DFT results

NbIr2Al in Fm-3m / r2SCAN+rVV10 / average DOS within approximately ±0.2 eV of the Fermi level 1.352 states/eV per atom / Fermi velocity averaged over the Fermi surface 2.391 10⁵ m/s
orthorhombic Mn3Zn2Al in Cmmm, No. 65 / HSE06 / average DOS within approximately ±0.2 eV of the Fermi level 0.290 states/eV per atom / DOS spin polarization near EF -24.53 % / maximum atom-resolved spin moment 4.227 Bohr magnetons